DFT results

gold cluster containing 4 atoms, supported on rhodium(111), lowest heaped or upright form by PBEsol => shortest Au-Au bond length in the cluster 2.67 Å, d<sub>min</sub>(Rh_surf) 2.61 Å, net atomic charge summed over the cluster, Bader method -0.35 e, net spin magnetization of the cluster by Hirshfeld partitioning 0.0 μ_B, cluster/support interaction energy with the isolated cluster kept at its adsorbed geometry (positive for attraction) 8.04 eV
a 5-atom Au cluster on bare cubic TaN(100), distorted, lowest heaped or upright form by PBEsol (remark: the thin slab's layers came apart, and that gain counts as binding; a soft, vacancy-free slab, unlike the real crystal) => shortest Au-Au bond length in the cluster 2.76 Å, d<sub>min</sub>(Ta_surf) 2.70 Å, net atomic charge summed over the cluster, Bader method -2.02 e, net spin magnetization of the cluster by Hirshfeld partitioning 0.0 μ_B, cluster/support interaction energy with the isolated cluster kept at its adsorbed geometry (positive for attraction) 8.55 eV
Au3/MoS<sub>2</sub> monolayer, freestanding, with 1 in 16 top S atoms vacant, lowest heaped or upright form by r2SCAN+rVV10 => shortest Au-Au bond length in the cluster 2.54 Å, d<sub>min</sub>(S_surf) 2.31 Å, net atomic charge summed over the cluster, Bader method -0.19 e, net spin magnetization of the cluster by Hirshfeld partitioning 0.1 μ_B, cluster/support interaction energy with the isolated cluster kept at its adsorbed geometry (positive for attraction) 4.40 eV
gold cluster containing 2 atoms, supported on silver(111), lowest heaped or upright form by r2SCAN+rVV10 => shortest Au-Au bond length in the cluster 2.52 Å, d<sub>min</sub>(Ag_surf) 2.70 Å, net atomic charge summed over the cluster, Bader method -0.39 e, net spin magnetization of the cluster by Hirshfeld partitioning 0.0 μ_B, cluster/support interaction energy with the isolated cluster kept at its adsorbed geometry (positive for attraction) 2.50 eV
Au2 cluster adsorbed on the clean (-111) surface of monoclinic HfO<sub>2</sub>, lowest heaped or upright form by r2SCAN+rVV10 => shortest Au-Au bond length in the cluster 2.47 Å, d<sub>min</sub>(O_surf) 2.09 Å, net atomic charge summed over the cluster, Bader method -0.11 e, net spin magnetization of the cluster by Hirshfeld partitioning 0.0 μ_B, cluster/support interaction energy with the isolated cluster kept at its adsorbed geometry (positive for attraction) 1.82 eV
gold cluster containing 5 atoms, supported on molybdenum(110), lowest flat-lying form by r2SCAN+rVV10 => shortest Au-Au bond length in the cluster 2.75 Å, d<sub>min</sub>(Mo_surf) 2.67 Å, net atomic charge summed over the cluster, Bader method -2.47 e, net spin magnetization of the cluster by Hirshfeld partitioning 0.0 μ_B, cluster/support interaction energy with the isolated cluster kept at its adsorbed geometry (positive for attraction) 14.63 eV
Au_2 on Ru(0001)-(2×2)-O (0.25 ML, hcp sites), lowest heaped or upright form by r2SCAN+rVV10 (remark: the slab's magnetism may be an artefact) => shortest Au-Au bond length in the cluster 2.49 Å, d<sub>min</sub>(Ru_surf) 2.68 Å, net atomic charge summed over the cluster, Bader method -0.30 e, net spin magnetization of the cluster by Hirshfeld partitioning 0.0 μ_B, cluster/support interaction energy with the isolated cluster kept at its adsorbed geometry (positive for attraction) 2.84 eV
gold cluster (n = 5) on a bare ZrN(100) substrate, lowest heaped or upright form by r2SCAN+rVV10 (remark: the program warned about an electronic state) => shortest Au-Au bond length in the cluster 2.74 Å, d<sub>min</sub>(Zr_surf) 2.78 Å, net atomic charge summed over the cluster, Bader method -2.71 e, net spin magnetization of the cluster by Hirshfeld partitioning 0.0 μ_B, cluster/support interaction energy with the isolated cluster kept at its adsorbed geometry (positive for attraction) 9.72 eV